Simulation summary

Zr₄AlGe (I422) was studied in r2SCAN meta-GGA, where its ρ equals 6.284 g/cm^3, its ⟨dNN⟩ equals 2.827 Å, its a equals 6.737 Å, its lattice parameter c equals 5.408 Å and its average Zr-site bond length (15 nearest neighbors) equals 3.272 Å.

ZrNbGe₂Sb₂ (P4mm) was studied in rSCAN, where its DOS within ~0.2 eV of EF equals 0.269 states/eV per atom.

Within HSE06+D3(BJ), LaSbS₂F₂ (Pmn2₁) (remark: without LO-TO splitting) is found to have a top zone-centre optical mode of 390 cm-1.

Within OFR2, Ga₂PN (P4/mmm) (under biaxial strain of -1.2% in the (001) plane) is found to have a mean atomic volume of 13.0 Å3/atom.

Within HSE06 hybrid DFT, ScAg2Si2 (I4/mmm) (on the lattice of EuAg2Si2) is found to have a theoretical energy gap of 0.00 eV.

LaZrNO₂ (I2₁2₁2₁) was studied in r2SCAN meta-GGA, where its ρ equals 6.470 g/cm^3, its ⟨dNN⟩ equals 2.188 Å, its a equals 5.883 Å, its unit cell dimension b equals 5.891 Å, its lattice parameter c equals 8.179 Å and its average distance between Zr and its 6 nearest neighbours equals 2.143 Å.

Within SevenNet-0 (machine-learned potential), zincblende Si₀.₅Ge₀.₅ (under biaxial strain of +2% in the (110) plane, other dimensions fixed) is found to have a strain energy of 9.243 meV per atom and a direction-averaged in-plane stress σip (positive for tension) of 3.243 GPa.

Within DFT-LDA, ScNi₂Al (P4/mmm) is found to have a DOS within ~0.2 eV of EF of 0.647 states/eV per atom and a ⟨vF⟩ of 4.382 10⁵ m/s.

Within r2SCAN meta-GGA, WTiSiGe₃ (Amm2) is found to have a DOS within ~0.2 eV of EF of 0.351 states/eV per atom, a Drude ħω_p (rms average over x, y and z) of 5.097 eV and a direction-averaged ρλ of 13.27 10⁻¹⁶ Ω m².

LaPd₄Zn (Cmmm) (under biaxial strain of -4.5% in the (100) plane) was studied in HSE06 hybrid DFT (remark: without LO-TO splitting), where its top zone-centre optical mode equals 268 cm-1.

Within SOGGA, Ba₂IrAgC (P4/mmm) is found to have an E_f of -0.05 eV/atom.

Al3Ga2PAs4 (Imm2) was studied in r2SCAN meta-GGA, where its mean atomic volume equals 22.3 Å3/atom.

Within PET-MAD-S 1.6 (machine-learned potential), Na₂InLaIBr₅ (P1) is found to have a lowest Γ-point phonon frequency excluding acoustic modes (imaginary reported as negative) of 36.22 cm-1.

Within N12, TaW₂B₆ (R3̄m) is found to have a DOS within ~0.4 eV of EF of 0.361 states/eV per atom and a max. Γ phonon freq. (computed cell) of 851.1 cm-1.

Within BLYP, MgMo₂O₄ (Fd3̄m) (P = 6 GPa) is found to have a mean atomic volume of 11.3 Å3/atom.

Within HSE12, MgGaAlSeS2Te (P1) (+1.6% biaxial strain in the (001) plane) is found to have a mean atomic volume of 25.8 Å3/atom.

ordered In₀.₆Al₀.₄P₀.₆As₀.₄ (Imm2) was studied in HSE06 hybrid DFT (remark: doubtful: it includes the strain energy of another functional's geometry), where its E_f equals -0.46 eV/atom.

InAu₂Sb (Pm) was studied in r2SCAN meta-GGA, where its shortest Sb–X distance (X in the first shell) equals 2.808 Å and its maximum first-shell bond length around antimony equals 2.905 Å.

Within SCAN, MgHfCu₂ (P4/mmm) (remark: doubtful: it includes the strain energy of another functional's geometry) is found to have an E_f of -0.16 eV/atom.

Al₂LaInSi (I4mm) was studied in DFT (PBEsol), where its bulk elastic modulus equals 73 GPa.

ordered Sn₀.₁₂₅Si₀.₃₇₅Ge₀.₅ (P3m1) (P = 1.5 GPa) was studied in DFT (PBEsol), where its lowest Γ-point phonon frequency excluding acoustic modes (imaginary reported as negative) equals 42.44 cm-1.

ordered In₀.₂₅Al₀.₅Ga₀.₂₅As₀.₅Sb₀.₅ (Pm) (under biaxial strain of -1.5% in the (010) plane) was studied in r2SCAN meta-GGA, where its a equals 6.876 Å, its unit cell dimension b equals 4.303 Å, its lattice parameter c equals 7.236 Å, its ρ equals 4.901 g/cm^3, its ⟨dNN⟩ equals 2.523 Å and its shortest As–X distance (X in the first shell) equals 2.419 Å.

GeSi₂ (P3m1) (under uniaxial strain of +2.4% in the [0001] direction) was studied in r2SCAN meta-GGA, where its mean ε_trans equals -0.346 %.

Within r2SCAN meta-GGA, antifluorite Li₂Te (Fm3̄m) (under biaxial strain of -1.5% in the (001) plane, other dimensions fixed) is found to have a lowest Γ-point phonon frequency excluding acoustic modes (imaginary reported as negative) of 264.8 cm-1, an ε∞ (isotropic average) of 4.600, a long-wavelength index of refraction (isotropic average) of 2.145 and an extraordinary minus ordinary refractive index of 0.007.

Within PET-OMAD-S (machine-learned potential), Cs3Ag3P2 (R-3m) is found to have an E_f of -0.32 eV/atom.

In2Al3As5 (I-4m2) was studied in PET-MAD-S 1.6 (machine-learned potential) (remark: without LO-TO splitting), where its top zone-centre optical mode equals 381 cm-1.

Within HSE06 hybrid DFT, MnSiO3 (R-3) (on the lattice of MnGeO3) (remark: without LO-TO splitting) is found to have a top zone-centre optical mode of 737 cm-1.

Y₃Au₂In (P4/mmm) (under biaxial strain of +2% in the (100) plane, other dimensions fixed) was studied in HSE06 hybrid DFT, where its theoretical energy gap equals 0.00 eV.

Ir₂RhAl₃ (Cmmm) (under biaxial strain of +2% in the (001) plane) was studied in r2SCAN meta-GGA, where its lowest Γ-point phonon frequency excluding acoustic modes (imaginary reported as negative) equals 107.2 cm-1.

Within GFN1-xTB (tight binding), Si3Ge2Sn (P3m1) is found to have an isotropic shear modulus μ (Hill approximation) of 33.02 GPa, a modulus of elasticity (Hill average) of 86.00 GPa, an elastic tensor component C11 of 119.7 GPa, an elastic tensor component C12 of 49.97 GPa, an elastic tensor component C13 of 43.38 GPa and an elastic tensor component C33 of 139.3 GPa.

Within DFT (PBEsol), AgGa₃ (P4/mmm) (remark: doubtful) is found to have a ⟨vF⟩ of 10.14 10⁵ m/s.

Na₃TeF (Pm3̄m) (under biaxial strain of -2.4% in the (001) plane) was studied in HSE06 hybrid DFT, where its ρ equals 3.601 g/cm^3, its ⟨dNN⟩ equals 2.494 Å, its shortest Te–X distance (X in the first shell) equals 3.234 Å, its maximum first-shell bond length around tellurium equals 3.298 Å and its relative change in the (001) interplanar spacing equals 1.400 %.